Computed values

At the DFT (PBEsol) level, Ag1 Au1 In1 Pd1 (space group I4̄m2, tetragonal) shows a formation energy of -0.28 eV atom⁻¹.
At the MACE-MPA-0 (machine-learned potential) level, Al3 B1 Cr8 (space group P422, tetragonal) shows a formation energy of 0.20 eV atom⁻¹.
At the DFT-LDA level, As1 At1 S1 (space group P2₁/m, monoclinic) shows a formation energy of -0.29 eV atom⁻¹.
At the DFT (PBEsol) level, Cl2 Cs2 I2 Sn1 (space group I4/mmm, tetragonal) shows a formation energy of -1.49 eV atom⁻¹.